When the dissociation of adsorbed CH3CH2I into adsorbed C2H5 and I on Ru(0001) with 1.9 preadsorbed Cp ligands per nm² (surface cell area 1.59 nm²) is calculated with optB88-vdW//rev-vdW-DF2 (remark: the same calculation in rev-vdW-DF2 missed its lab check on clean surfaces' barriers; the clean surface's cell may differ in width; further bonds break past the saddle), the transition-state energy relative to that on the clean surface, both referenced to the gas phase is 0.13 eV.
When SiH2Cl2(ads) → SiHCl2(ads) + H(ads) on TaSi2(10-12) (Si termination, I precoverage 6.5 nm⁻²) (surface cell area 1.53 nm²) is calculated with RPBE//rev-vdW-DF2 (remark: the barrier may be too high, as the path starts above the reactants' lowest state; the layer rearranges into a higher form than its reference, and a lower one may exist; the search may have missed a lower arrangement of the layer; it binds differently on the clean surface), the transition-state energy relative to that on the clean surface, both referenced to the gas phase is 3.86 eV.
We ran optB88-vdW//rev-vdW-DF2 on the reaction Ru(C6H6)(chd)* → Ru(chd)* + C6H6* on Al-terminated RuAl(100) precovered with 22.3 Ru per nm² (1.61 nm² cell, chd: 1,3-cyclohexadiene) (remark: the same calculation in rev-vdW-DF2 missed its lab check on clean surfaces' barriers; the saddle has no imaginary mode on a rigid slab; the program warned about an electronic state; the search may have missed a lower arrangement of the layer; an earlier saddle may be higher; it binds differently on the clean surface; the clean surface's value is doubtful) and found that its transition-state energy relative to that on the clean surface, both referenced to the gas phase is -7.35 eV.
When adsorbed AlCl3 → adsorbed AlCl2 + adsorbed Cl on Al/Ni-terminated NiAl(110) bearing 2.4 acac ligands per nm² (1.64 nm² cell, acac: acetylacetonate) is calculated with optB88-vdW//rev-vdW-DF2 (remark: the same calculation in rev-vdW-DF2 missed its lab check on clean surfaces' barriers; the saddle has no imaginary mode on a rigid slab; the clean surface's cell may differ in width), the transition-state energy relative to that on the clean surface, both referenced to the gas phase is -0.31 eV.
When the reaction SiH(CH3)3* → SiH(CH3)2* + CH3* on Ir(111) precovered with 2.5 Me-amd per nm² (1.61 nm² cell, Me-amd: N,N'-dimethylacetamidinate) is calculated with RPBE//rev-vdW-DF2 (remark: the clean surface's value is doubtful; the clean surface's cell may differ in width), the transition-state energy relative to that on the clean surface, both referenced to the gas phase is 1.70 eV.
When the reaction Al(C2H5)3* → Al(C2H5)2* + C2H5* on Al-terminated γ-TiAl(110) precovered with 8.8 Cl per nm² (surface cell area 1.37 nm²) is calculated with r2SCAN+rVV10//rev-vdW-DF2 (remark: the same calculation in rev-vdW-DF2 missed its lab check on clean surfaces' barriers; the surface itself rearranges; counts from the reactant's rearranged layer; the top may be too high, as its layer is in a higher form than the reactant's; the search may have missed a lower arrangement of the layer; may include a further rebuilding of the surface; the layer is metastable; the slab's lower magnetic state isn't used; it binds differently on the clean surface), the transition-state energy relative to that on the clean surface, both referenced to the gas phase is 1.02 eV.
When the reaction Rh(hfac)(CO)2* → Rh(CO)2* + hfac* on Rh(111) precovered with 10.2 Si per nm² (1.57 nm² cell, hfac: hexafluoroacetylacetonate) is calculated with RPBE//rev-vdW-DF2 (remark: it binds differently on the clean surface), the transition-state energy relative to that on the clean surface, both referenced to the gas phase is -1.36 eV.
We ran r2SCAN+rVV10//rev-vdW-DF2 on the reaction TiCl* → Ti* + Cl* on Al-terminated Al3Ti(110) precovered with 10.7 C per nm² (1.4 nm² cell) (remark: the same calculation in rev-vdW-DF2 missed its lab check on clean surfaces' barriers; the layer has a lower arrangement that the search missed; the surface itself rearranges; may include a further rebuilding of the surface) and found that its transition-state energy relative to that on the clean surface, both referenced to the gas phase is -2.86 eV.